Simulation summary

With PBEsol ΔSCF on r²SCAN+rVV10 geometries, we obtain for a Si atom (in SiH2; bonded to 2 H, and to 3 Cu of the surface) of the adsorbed product of the step SiH3* → SiH2* + H* (earlier: SiH4 dissociates at its bond to H) on bare Cu(111) surface (coverage 1.14 × 10¹⁴ cm⁻²) (remark: its lab check passed, but had no case like this; the product may have lower forms) a Si 2p3/2 BE (vs. EF, one-point calibration to experiment) of 99.34 eV.

With HSE06, we obtain for Cu on Ge's site in rutile GeO2 (space group P42/mnm) (charge -2, spin 1/2, about C2h symmetry, nucleus: Ge with 6 O at 1.79 to 1.93 Å, 3.44 Å from the atom with the most spin, mean of 4 alike) an e²qQ/h of ⁷³Ge of 39.8 MHz, an EFG asymmetry (Vxx − Vyy)/Vzz of 0.45 and a spin-up minus spin-down electron count in the atom's Voronoi cell of 0.000 electrons.

With RPBE//r²SCAN+rVV10, we obtain for β-Si3N4(0001) with 6.0 OH and 6.0 NH per nm², after adsorbing 2.7 HCl per nm² (1.50 nm² cell) (remark: a rebuilt layer, which a real surface needn't reach; the starting surface has a lower form) a ΔE_vac vs. the unmodified surface (referenced to the potential deep in the slab) of -0.85 eV.

Calculations on a lone Au adatom on stepped Zn(0001) at the B step (triangular microfacet) with transition-state theory on r²SCAN+rVV10 (remark: this method missed its lab check on barriers; the adatom is metastable, as it's lower once it enters or rearranges the surface; only a scale, as the barrier is under 3 kT) yield a rate constant k(25 °C) per path for descent of the step by hopping of 1.4e+11 s⁻¹, a rate constant k(100 °C) per path for descent of the step by hopping of 2.2e+11 s⁻¹, a rate constant k(250 °C) per path for descent of the step by hopping of 3.7e+11 s⁻¹ and a rate constant k(400 °C) per path for descent of the step by hopping of 4.9e+11 s⁻¹.

With r²SCAN on HSE06 geometries, we obtain for the complex formed by F on the N site and Mn on the Ga site in wurtzite gallium(III) nitride (charge +1, spin 5/2, about Cs symmetry, nucleus: Ga with 4 N at 1.90 to 1.96 Å, 3.24 Å from the atom with the most spin) a ⁶⁹Ga quadrupolar coupling constant CQ of -11.9 MHz and a spin-up minus spin-down electron count in the atom's Voronoi cell of 0.011 electrons.

With r²SCAN with a full core hole, we obtain for an O atom (neighbours Zn at 1.85 Å (which has 4 O), Ga at 1.86 Å (4 O), Ga at 1.88 Å (4 O)) in amorphous Ga-Zn oxide (Ga:Zn = 2:1) (defect-free, quenched sample 8, 1 eV broadening, energy scale calibrated to ZnO's measured peak) (remark: not checked against measurements; a learned potential made the glass) an oxygen K-edge photoabsorption cross section at peak 1 of 3 of 1.04 Mb, an O K-edge absorption cross section at the 2nd of 3 peaks of 1.07 Mb and an oxygen K-edge X-ray absorption cross section at peak 3 of 3 of 0.42 Mb.

Calculations on a Ga atom (bonded to 5 O; 3.64 Å from the defect) at an O vacancy (charge +2; the missing O was bonded to 1 In and 2 Ga; nearest metals Ga at 2.4 Å, In at 2.5 Å, Ga at 2.5 Å, In at 3.1 Å and Ga at 3.6 Å) in non-crystalline In-Ga oxide of metal composition In:Ga = 1:2 with r²SCAN (remark: such values missed their lab check; a learned potential made the glass; includes a lasting rearrangement of the glass) yield a nuclear quadrupole coupling constant C_Q of ⁷¹Ga of 15.5 MHz and an electric-field-gradient (EFG) asymmetry η of 0.26.

With HSE06 ΔSCF, we obtain for a Si atom (bonded to 4 O at 1.60 to 1.74 Å; 2.9 Å from the defect's centre; 0.3 Å into the amorphous SiO2 from the interface) at an O vacancy (charge 0; 1.3 Å into the amorphous SiO2 from the interface) in a stack of a-SiO₂/β-Ga₂O₃(2̄01) (remark: atoms' shifts narrowly missed their lab check; one small model of the interface; the frozen core made Si's shifts 12% too large in test molecules) a Si 2p core-level shift relative to the same atom in the defect-free structure of 0.18 eV.

Calculations on the mean spectrum of 8 random O atoms in amorphous InGaZnO_x (In/Ga/Zn molar ratio 2/1/2) (defect-free, melt-quenched sample 7, broadened by 1 eV, energy scale aligned to the experimental peak of ZnO) with LAK with a full core hole on r²SCAN geometries (remark: not checked against measurements; a learned potential made the glass) yield an oxygen K-edge photoabsorption cross section at peak 1 of 2 of 0.90 Mb and an O K-edge absorption cross section at the 2nd of 2 peaks of 0.80 Mb.

With r²SCAN on HSE06 geometries, we obtain for C on N's site next to Y on Al's site in wurtzite AlN (space group P63mc) (charge 0, spin 1/2, about C3v symmetry, nucleus: Al with 3 N at 1.88 to 1.89 Å and 1 C at 1.94 Å, 1.94 Å from the atom with the most spin, mean of 3 alike) a quadrupole coupling constant CQ(²⁷Al) of -3.03 MHz and a spin-up minus spin-down electron count in the atom's Voronoi cell of 0.003 electrons.

With HSE06 + transition-state theory with a kT/h prefactor, we obtain for near-interfacial oxygen vacancy in the GeO₂/Ge(001) system (2.1 Å into the amorphous GeO2 from interface 1, total charge 0, reaction: Ge-Ge + H2O → Ge-OH + H-Ge) (remark: one path at one site in one model; r2SCAN's zero-point terms may not suit the hybrids; not checked against measurements) a base-10 logarithm of the zero-point-corrected forward rate in s⁻¹ at 125 °C of -8.1, a base-10 logarithm of the zero-point-corrected forward rate in s⁻¹ at 400 °C of 0.7, a decadic logarithm of the ZPVE-corrected rate constant of the reverse reaction in s⁻¹ at 125 °C of 1.4 and a decadic logarithm of the ZPVE-corrected rate constant of the reverse reaction in s⁻¹ at 400 °C of 6.3.

With r²SCAN on HSE06 geometries, we obtain for Sc on the Si site in sinoite (disilicon dinitride oxide) (charge +1, spin 1, about C1 symmetry, nucleus: N with 2 Si at 1.75 to 1.76 Å and 1 Sc at 2.17 Å, with the most spin) a ¹⁴N quadrupole coupling constant e²qQ/h of 4.24 MHz and a spin-up minus spin-down electron count in the atom's Voronoi cell of 0.720 electrons.

Calculations on HCOOH(ads) → CHOH(ads) + O(ads) on Ru(0001) with 1.3 nm⁻² of preadsorbed 2,3-dimethylbutadiene (1.59 nm² cell, dmbd: 2,3-dimethylbutadiene) with optB88-vdW//rev-vdW-DF2 (remark: the same calculation in rev-vdW-DF2 missed its lab check on clean surfaces' barriers) yield an ETS − EIS, with the adsorbed reactant as initial state of 0.53 eV.

With r²SCAN, we obtain for an O atom (bonded to 3 Ga; 2.69 Å from the defect) at an O vacancy holding two H (charge 0; as two H on metals; the missing O was bonded to 3 Ga; nearest metals Ga at 1.8 Å, Ga at 1.9 Å, Ga at 2.0 Å, Ga at 2.8 Å and Ga at 3.2 Å) in non-crystalline Ga₂O₃ (remark: not checked against measurements; a learned potential made the glass; with the core hole its sign may differ) an O 1s XPS binding energy shift (initial-state approximation) referenced to the mean of all O sites in the defect-free film of 0.24 eV and an initial-state contribution to the O 1s binding energy shift, referenced to the same atom with no defect present of -0.13 eV.

With HSE06 ΔSCF on r²SCAN geometries, we obtain for the complex formed by Y on the Al site and an O vacancy defect in α-aluminum oxide (space group R3̄c) (charge +2, atom: Al with 5 O at 1.76 to 1.93 Å, 2.2 Å from the defect) (remark: such values missed their lab check, which had only other elements) an Al 2p XPS chemical shift relative to the defect-free host of 0.90 eV.

With LAK on r²SCAN geometries, we obtain for a Zn atom (neighbours O at 1.97, 2.01 and 2.03 Å; H at 1.67 Å; nearest metal Zn at 2.67 Å; 1.67 Å from the defect) at an O vacancy holding one H (charge +1; as H on metal; the missing O was bonded to 4 Zn; nearest metals Zn at 1.9 Å, Zn at 2.0 Å, Zn at 2.2 Å, Zn at 2.3 Å and Zn at 2.7 Å) in non-crystalline In-Zn oxide of metal composition In:Zn = 1:5 (remark: such values missed their lab check; a learned potential made the glass) a ⁶⁷Zn quadrupolar coupling constant C_Q of 11.5 MHz and an electric-field-gradient (EFG) asymmetry η of 0.51.

Calculations on non-crystalline Ru₆₀Al₁₅C₂₅ (melt-quenched, static structure) with PBEsol + Kubo-Greenwood (remark: the same calculation in r2SCAN missed its lab check on glasses; some light atoms bonded to each other; not fully relaxed; a learned potential made the glass) yield a residual resistivity ρ0 of 167 μΩ cm.

With PBEsol ΔSCF on r²SCAN+rVV10 geometries, we obtain for a Cl atom (bonded to Mo, and to Si of the surface) of intact adsorbed MoO2Cl2 on bare Si(100) p(2×2) surface with tilted dimers (coverage 0.85 × 10¹⁴ cm⁻²) (remark: its lab check passed, but had no case like this; at best metastable, as a reacted form is lower) a Cl 2p3/2 core ionization energy (relative to the vacuum level of the surface with no adsorbate, calibrated using one experimental peak) of 204.62 eV.

Calculations on a 5-layer stack of InSe in AbbA BccB CaaC BccB CaaC stacking (bottom-up stacking notation, uppercase anions) with LDA (remark: not checked against measurements) yield a valence band maximum with respect to the top-surface vacuum level of -5.501 eV and an EC − E_vac,top of -4.913 eV.

With RPBE-D3//r²SCAN+rVV10, we obtain for atomic N adsorbed on bare 4H-SiC(11-20) (coverage of 0.93 × 10¹⁴ cm⁻²) (remark: the same calculation in r2SCAN+rVV10 missed its lab check; a bond of the surface opens) an adsorption energy, defined as E(adsorbate/surface) − E(surface) − E(free adsorbate) of -4.39 eV and an E(adsorbate/surface) − E(surface) − ½E(N₂) of 0.67 eV.

Calculations on tetragonal (P42/nmc) Hf0.5Zr0.5O2 with Sc on 3.12% of the cation sites and H on 1.56% of the anion sites (stress-free, one quasi-random Zr16Hf15ScO63H cell) with r²SCAN (remark: not checked against measurements) yield a shortest axis of the pseudocubic unit cell of 5.073 Å, an intermediate axis length of the pseudocubic unit cell of 5.074 Å and a longest pseudocubic lattice parameter of 5.208 Å.

Calculations on Pt on Zn's site in wurtzite ZnO (space group P63mc) (net spin 1 μB at charge +1 and 0 μB at charge 0) with HSE06 (remark: the spin is unsure; such barriers missed their lab check, and real ones can be far lower) yield a classical electron trapping barrier from configuration-coordinate potential energy curves, defect charge +1 before capture of 0.03 eV, a non-radiative electron-capture barrier by Marcus theory, starting from charge state +1 of 0.03 eV and a non-radiative hole-capture barrier by Marcus theory, starting from charge state 0 of 0.15 eV.

With r²SCAN+rVV10, we obtain for a single Al adatom at an A step (with a square microfacet) of Mg(0001) (remark: the adatom is metastable, as it's lower once it enters or rearranges the surface) a nearest-neighbor Mg distance at the step foot of 2.79 Å and an absolute Hirshfeld spin moment at the foot of the step of 0.00 μB.

Calculations on AlN (wurtzite), Be content 8.33% and Sn content 8.33% of cation sites (zero stress, single Al₄₀Be₄Sn₄N₄₈ SQS, lowest-energy unconstrained switching path found, 48 f.u. reversed) with PBEsol (remark: not checked against measurements) yield a ΔEsw (switching barrier) of 83.5 meV per formula unit.

Calculations on NbN (niobium mononitride) (space group Fm3̄m) (isotropic in-plane tensile strain, (100) orientation, out-of-plane lattice spacing optimized) with r²SCAN (remark: in r2SCAN the structure is unstable, or nearly so, even before it's strained) yield a Nb-N bond length (most elongated bond) under a biaxial strain of 0% of 2.206 Å, a Nb-N bond length (most elongated bond) under a biaxial strain of 0.8% of 2.223 Å, a Nb-N bond length (most elongated bond) under a biaxial strain of 2% of 2.250 Å, a Nb-N bond length (most elongated bond) under a biaxial strain of 4% of 2.294 Å, a Nb-N bond length (most elongated bond) under a biaxial strain of 6% of 2.338 Å and a Nb-N bond length (most elongated bond) under a biaxial strain of 8% of 2.382 Å.

With r²SCAN+rVV10, we obtain for the reaction Al-O-H* + ZrCl4 → Al-O-ZrCl3* + HCl (next cycle's ligand exchange; following O-H* + AlMe3 → O-AlMe2* + CH4 and then O-AlMe2* + H2O → O-AlMe(OH)* + CH4 and then O-AlMe(OH)* + H2O → O-Al(OH)2* + CH4; the grafted Al is bonded to one O and one OH of the surface) on (101)-oriented alpha-cristobalite SiO₂ with a silanol number of 4.9 OH/nm2 (all single silanols) (slab area 1.63 nm² per cell) (remark: the starting surface has a lower form; so low a frequency is only rough) a lower bound on the imaginary frequency of the transition state of 193 cm^-1.

Calculations on an extra Mo atom in ordinary-density amorphous SiO₂ built by bond switching (net charge 0, mean of per-cell minimum-energy sites) with HSE06 on r²SCAN geometries (remark: not checked against measurements; the glass is a bond-switching model) yield a solution energy relative to an isolated Mo atom of -0.68 eV.

With r²SCAN, we obtain for ZrN (zirconium mononitride) (space group Fm3̄m) (fully relaxed (110)[11̄0] shear deformation) (remark: past the first instability in r2SCAN) a ΔV/V0 at shear strain γ = 14% of 3.0 %, a ΔV/V0 at shear strain γ = 17.5% of 4.6 %, a ΔV/V0 at shear strain γ = 18.8% of 5.3 %, a ΔV/V0 at shear strain γ = 21% of 6.5 % and a ΔV/V0 at shear strain γ = 24.5% of 8.4 %.

Calculations on Co on the In site in bixbyite indium(III) oxide (space group Ia3̄) (In sublattice position coordinated by 6 O atoms, mean separation 2.18 Å, total spin magnetization 1 μB (charge state +1), 2 μB (charge state 0), metastable state of the 0 defect) with DD-r²SCAN (remark: a lower electronic state was found; such values missed their lab check) yield a Franck–Condon relaxation energy in charge state +1 after a vertical transition from charge state 0 of 0.90 eV, a S (q = +1, from the q = 0 geometry) of 21, a ħω_eff, charge state q = +1, along the +1/0 configuration coordinate of 39 meV, a Franck–Condon relaxation energy in charge state 0 after a vertical transition from charge state +1 of 1.08 eV, a S (q = 0, from the q = +1 geometry) of 27 and a ħω_eff, charge state q = 0, along the +1/0 configuration coordinate of 36 meV.

With DD-PBE0 on r²SCAN+rVV10 geometries, we obtain for perovskite SrTiO₃:Ba (4 Ba_Sr per 8 f.u.) (one quasi-random cell, (110) film at -2% biaxial strain, space group Ama2) (remark: not checked against measurements; for one orientation of the dopants) a calculated energy band gap of 3.39 eV.

Calculations on the complex formed by Si on the B site and Si on the B site in BN (boron nitride) (space group F4̄3m) (charge +1, spin 1/2, about C2v symmetry, nucleus: B with 4 N at 1.53 to 1.58 Å, 2.55 Å from the atom with the most spin, mean of 2 alike) with r²SCAN on HSE06 geometries (remark: in a test radical the isotropic part was over 25% off the all-electron value) yield an a_iso(¹¹B) of 7.34 MHz and an A_dip(¹¹B) (A∥ = A_iso + 2A_dip) of 1.32 MHz.

With HSE06-D3(BJ)//r²SCAN+rVV10, we obtain for the reaction NiCl2* + NH3(g) → NiCl2(NH3)* at a top Ni atom (originally bonded to 5 O) on clean (100) surface of NiO (1.38 nm^2 surface supercell) (remark: not checked against measurements) a ligand uptake energy (negative = exothermic) of -0.99 eV.